Computed values

When the Zn_Si defect in c-Si (charge -1, spin 1/2, about Cs symmetry, nucleus: Si with 4 Si at 2.36 Å, 5.94 Å from the atom with the most spin, mean of 2 alike) is calculated with HSE06 (remark: the isotropic part lacks core polarization), the smallest-magnitude principal value of the ²⁹Si hyperfine tensor is -8.43 MHz, the ²⁹Si principal hyperfine coupling constant (intermediate in magnitude) is -8.91 MHz and the ²⁹Si principal hyperfine coupling constant of largest magnitude is -21.4 MHz.

We ran HSE06 on the Ti_Si defect in beta-Si3N4 (charge -2, spin 1, about Cs symmetry, nucleus: Si with 4 N at 1.65 to 1.77 Å, 2.82 Å from the atom with the most spin) (remark: the isotropic part lacks core polarization) and found that its smallest-magnitude principal value of the ²⁹Si hyperfine tensor is -7.54 MHz, its ²⁹Si principal hyperfine coupling constant (intermediate in magnitude) is -8.03 MHz and its ²⁹Si principal hyperfine coupling constant of largest magnitude is -9.42 MHz.

When the Mn_Si defect in 4H-SiC (4H polytype, charge -1, spin 2, on the quasi-cubic site of Si, about Cs symmetry, nucleus: Si with 4 C at 1.85 to 1.90 Å, 3.12 Å from the atom with the most spin, mean of 2 alike) is calculated with HSE06 (remark: the isotropic part lacks core polarization), the smallest-magnitude principal value of the ²⁹Si hyperfine tensor is -8.73 MHz, the ²⁹Si principal hyperfine coupling constant (intermediate in magnitude) is -9.09 MHz and the ²⁹Si principal hyperfine coupling constant of largest magnitude is -11.0 MHz.

When the B_Si–V_O pair in low quartz (SiO2) (charge 0, spin 1/2, about C1 symmetry, nucleus: Si with 3 O at 1.62 to 1.63 Å, with the most spin) is calculated with HSE06 (remark: the isotropic part lacks core polarization), the smallest-magnitude principal value of the ²⁹Si hyperfine tensor is -1109 MHz, the ²⁹Si principal hyperfine coupling constant (intermediate in magnitude) is -1109 MHz and the ²⁹Si principal hyperfine coupling constant of largest magnitude is -1283 MHz.